Calculated properties

According to PBEsol, Co4MoTa [P-3m1] (remark: doubtful: the cells may be in different spin or electronic states, so their differences needn't come from the stated change) has a Hill-averaged Young's modulus of 319.8 GPa. According to PBEsol, ZrSe [P-62m] has a formation energy of -1.1 eV atom⁻¹. According to r2SCAN+D3(BJ), C2H6Cl5SeTa [Cmc21] has a V/N of 17 Å³ per atom. At the MACE-MPA-0 (machine-learned potential) level, Zn5Pd4Rh [P4/mmm] (+2% uniaxial strain along [001]) shows a total energy per atom referenced to zero strain of 0.475 meV per atom and a longitudinal stress in uniaxial tension (+) or compression (−) of 0.477 GPa. According to HSEsol, Ba2YAgO4 [P4/mmm] has a theoretical electronic band gap of 3.2 eV. According to SCAN, tetragonal indium monotelluride [I4/mcm] (+2.4% uniaxial strain along [001], other dimensions held) has a 50th-percentile optical transition energy of 3.180 eV. According to LC-ωPBE, Zr2HfS5Te [P1] (+2% biaxial strain in the (001) plane) has a theoretical electronic band gap of 6.2 eV. According to vdW-DF3-opt2, Ga2HgRhSr [P4/mmm] has a frequency of the lowest Γ-point optical mode (negative values denote imaginary frequencies) of 21.31 cm^-1. According to PBEsol, NiCu [P3m1] has a V/N of 11 Å³ per atom. At the MACE-MPA-0 (machine-learned potential) level, Sr2GeO2S2 [C2/m] shows a frequency of the lowest Γ-point optical mode (negative values denote imaginary frequencies) of -106.7 cm^-1. According to PBEsol, Cd2Hg2MgTe5 [R3m] has a formation energy of -0.4 eV atom⁻¹. At the LDA level, InAu6Ge [Cmmm] shows a DOS within ~0.4 eV of E_F of 0.326 states/eV per atom. At the PET-OMat-S (machine-learned potential) level, Zn6IrCaBa [P3m1] (remark: doubtful: it relaxed to a cell whose proportions differ from the given one's by over 8%) shows a V/N of 21 Å³ per atom. According to PBEsol, Cu4AuEr [F-43m] (remark: doubtful) has a DOS within ~0.2 eV of E_F of 1.389 states/eV per atom and an electron spin polarization in an energy window around E_F of -56.52 %. According to r2SCAN+D3(BJ), C7H11NO4 [P21] (at 1 GPa) has a longest N bond length in the first coordination shell of 1.465 Å and a volumetric change of -4.839 %. At the HSE06 level, In3Ag13 [Amm2] (+2% uniaxial strain along [100], other dimensions held) shows a theoretical electronic band gap of 0.0 eV. According to PBEsol, MoSc2S [R-3m] has a DOS within ~0.2 eV of E_F of 1.221 states/eV per atom, an average band velocity magnitude at E_F of 2.202 10⁵ m/s, an electron spin polarization in an energy window around E_F of -7.16 % and a largest local spin magnetic moment μ_spin of 0.355 μ_B. At the LDA level, AgP3O8 [C2/m] (remark: doubtful: it relaxed to a cell whose proportions differ from the given one's by over 8%) shows a formation energy of -2.0 eV atom⁻¹. According to PBEsol, MgCa4Te4S [Immm] has a reciprocal of the direction-averaged inverse hole effective mass of 0.573 m0. According to r2SCAN+rVV10, Sn4TiS10 [P-3m1] has a theoretical minimum vertical band gap of 0.849 eV. According to GFN1-xTB (tight binding), Cu2BeI4 [I-42m] has a Debye temperature (elastic) of 179.1 K. According to r²SCAN, tetragonal copper cadmium germanium selenide has a formation energy of -0.4 eV atom⁻¹. At the r²SCAN level, Co2RhSc3 [I4/mmm] (at 1.5 GPa) shows a volumetric change of -1.294 %. According to LDA, C6H4F4Br2P2 [P-1] (at 1.5 GPa) has a V/N of 13 Å³ per atom.